Computed values

PBEsol run on Mg2CdHgSe4 (magnesium cadmium mercury selenide) (P3m1, No. 156) finished: K_0 = 49 GPa
r2SCAN run on La2BiO2 (lanthanum bismuth oxide) (I4/mmm, No. 139), hafnium-on-bismuth substitution (Hf_Bi), 20% Hf doping finished: DOS within ~0.4 eV of E_F = 0.133 states/eV per atom
vdW-DF3-opt2 run on TiSnPtSe6 (titanium tin platinum selenide) (P312, No. 149), isolated sheet, 2L finished: ionization potential = 5.9 eV
AM05 run on Zr3O (zirconium oxide) (P6322, No. 182), bismuth-on-zirconium substitution (Bi_Zr), 1 out of 18 (remark: doubtful: it includes the strain energy of another functional's geometry) finished: substitution energy = 0.9 eV
r2SCAN+rVV10 run on La3TiAlS7 (P63) (remark: doubtful: the cell's symmetry or starting geometry may have kept it from a lower structure) finished: DOS within ~0.4 eV of E_F = 0.205 states/eV per atom, spin polarisation near the Fermi level = 92.69 %
r2SCAN+D3(BJ)-ATM run on Y-Cu-In compound YCuIn (P-62m, No. 189) finished: theoretical band-gap energy = 0.0 eV
r2SCAN run on Sr2CoReO6 (strontium cobalt rhenium oxide) (P21/c, No. 14), neutral rhenium monovacancy (V_Re), 40-atom simulation cell, with respect to the elemental phases (remark: not the ground state) finished: defect formation enthalpy ΔH_f = 4.9 eV
CHGNet 0.3.0+D3(BJ) (machine-learned potential) run on RbFeO6I (P312, No. 149) finished: cell volume per atom = 16 Å^3/atom
r2SCAN run on CrIr8 (I4/mmm) finished: DOS within ~0.4 eV of E_F = 0.827 states/eV per atom
HSE06 run on WTi3Mo2C6 (C2/m), (100) surface, 9.2 Å film finished: E_vac − E_F = 3.9 eV
vdW-DF-cx run on Pd-Ag-Sn compound Pd2AgSn4 (R-3m, No. 166), antimony-on-tin substitution (Sb_Sn) (10-fold site), 1 out of 16 finished: DOS within ~0.4 eV of E_F = 0.386 states/eV per atom
PBEsol run on PdSe (R3m), (11-20) surface, 10.6 Å film finished: E_vac − E_F = 5.2 eV
r2SCAN run on double perovskite NaMgLaTeO6, cesium-on-sodium substitution (Cs_Na), 1 out of 4 finished: substitution energy = 1.2 eV
PBEsol run on Rh3PtTe8 (rhodium platinum telluride) (C2/m, No. 12), neutral rhodium monovacancy (V_Rh) (site 1 of 2), 36-atom simulation cell, with respect to the elemental phases (remark: doubtful: the cell, or its vacuum, may be too small for this result) finished: defect formation enthalpy ΔH_f = 1.8 eV
LDA run on Pb3SnS4 (P21/m), neutral Pb vacancy (site 3 of 3), 32-atom cell finished: net magnetic moment of the simulation cell (spin only) = 0.000 Bohr magnetons, max. atomic spin moment m_s = 0.000 Bohr magnetons
r2SCAN run on Mn-Rh-Cd-In compound MnRh6CdIn4 (Cmmm, No. 65) finished: density ρ = 10.68 g/cm³, mean distance to the closest neighbouring atom = 2.731 Å, lattice parameter a = 4.489 Å, length of lattice vector b = 13.48 Å, lattice constant c = 6.391 Å, average distance between In and its 8 nearest neighbours = 2.752 Å